{"compound": "NiPdF₆", "space_group": "R3̄", "system": "(112̄0) slab, 9.8 Å film", "method": "PBEsol+U", "ionization potential (IP) [eV]": 7.83}
{"compound": "AlGaAsSb", "space_group": "Pmc2₁", "system": "(010) slab, 21.6 Å film", "method": "HSE12s", "ionization potential (IP) [eV]": 4.97}
{"compound": "Ga₃InTe₂Se₂", "space_group": "Cm", "system": "two-dimensional crystal, 1 layer", "method": "LDA", "remark": "doubtful", "ionization potential (IP) [eV]": 5.50}
{"compound": "FrSnAs", "space_group": "P63mc", "system": "(10-10) surface, 7.3 Å film", "method": "HISS+SOC", "ionization potential (IP) [eV]": 3.06}
{"compound": "SnLa₂SrO₆", "space_group": "P2₁/c", "system": "(001) slab, 6.0 Å film", "method": "HSE06", "ionization potential (IP) [eV]": 6.18}
{"compound": "AgCl", "space_group": "P4₂/mnm", "system": "(110) slab, 22.5 Å film", "expt.": "AgCl (Fm-3m): ionisation energy 7.55 eV (UPS)", "method": "PBEsol", "remark": "doubtful: the cells may differ in a second way, such as a distortion that only some of them made, so their differences needn't come from the stated change", "ionization potential (IP) [eV]": 5.98}
{"compound": "Mg2Zn3Se4Te", "space_group": "R3m", "system": "(11-20) surface, 6.2 Å film", "method": "PBEsol", "ionization potential (IP) [eV]": 5.74}
{"compound": "Ga₄TeSeS₂", "system": "two-dimensional crystal", "method": "r2SCAN", "remark": "doubtful", "ionization potential (IP) [eV]": 5.58}